Simulation summary

CaSiO3 (P21/m) by DFT-r2SCAN => mean electron mass 0.50 m_e
C14H14N12O6Zn (P-1) by r2SCAN+rVV10 => bulk over shear modulus 2.46, longitudinal sound speed 3.95 km/s, transverse sound speed 2.03 km/s, mean sound speed 2.27 km/s, Debye temperature 319 K, minimum lattice thermal conductivity 0.99 W/(m K)